DFT results

Ti8Mo4NiRh3 in Pm-3m by PET-OMat-S (machine-learned potential) → heat of formation -0.45 eV atom⁻¹
tetragonal Ca3MgAg2 in P4/mmm, neutral vacant Ca site (8-fold site), 24-atom cell, from the pure elements by PET-OMAD-S (machine-learned potential) → E_form 1.51 eV
GaMoO4F in P4/nmm, (001) surface, 8.0 Å film by LDA → electron affinity χ 5.28 eV
tetragonal AgAl in P4/mmm, (110)-oriented surface, 10.1 Å film by HISS → WF 4.35 eV
chalcopyrite ZnSiAs2 in I-42d, Nb substituting for Zn, 1 in 10 by PBEsol+SOC → total spin magnetic moment of the cell 0.999 Bohr magnetons, largest atomic spin magnetic moment 0.592 Bohr magnetons, maximum absolute m_orb over all atomic sites 0.033 Bohr magnetons
rhombohedral MoNi2Si3 in R3m, W-on-Mo substitution, 1 in 4 by r²SCAN → lattice parameter a 3.747 Å, lattice constant c 20.15 Å, ⟨dNN⟩ (dopant site, 10-fold coordination) 2.608 Å, relative variation of the volume per atom -0.055 %
monoclinic Zr5AlPb2 in C2/c by r2SCAN+SOC → N(E) within ~0.4 eV of EF 0.884 states/eV per atom
La3Ir8In in R3m, Ga substituting for In, 1 in 4 by r²SCAN → energy of substitution -0.02 eV
orthorhombic silver(I) tricyanomethanide in Ima2, Pb-on-Ag substitution, 1 in 4 by rVV10 → calculated largest eigenvalue gap in the neighborhood of the Fermi level 2.229 eV, calculated highest occupied to lowest unoccupied eigenvalue gap 0.264 eV
trigonal TaNbSi3C5 in P3m1, W-on-Ta substitution, 1 in 4 by r2SCAN+SOC → N(E) within ~0.4 eV of EF 0.319 states/eV per atom
hexagonal Ca2AgAuAs2 in P-6m2, (11-20)-oriented surface, 6.6 Å film by LDA (remark: doubtful: it includes the strain energy of another functional's geometry) → surface energy σ 1.13 J/m^2
cubic Rb2KCoH6 in Fm-3m, (110)-oriented surface, 11.7 Å film by HISS → calculated Eg (direct) 3.868 eV